Simulation summary

Task: estimate the GGA-PBEsol result for Na2ThP2 (P-3m1) (+1.5% uniaxial strain along [0001]).
Answer: mean atomic volume 24.2 Å³/atom

Task: estimate the PET-MAD-S 1.6+D3(BJ) (machine-learned potential) result for KLiSnS2 (C2/m, #12).
Answer: mean atomic volume 25.7 Å³/atom

Q: What does HSE give for Ag2CdTiS2Se2 (Fmm2, #42)?
A: The mean atomic volume is 25.2 Å³/atom.

Task: estimate the PET-MAD-S 1.6+D3(BJ) (machine-learned potential) result for MgCd2S2Se (Imm2) (at 3 GPa).
Answer: mean atomic volume 24.0 Å³/atom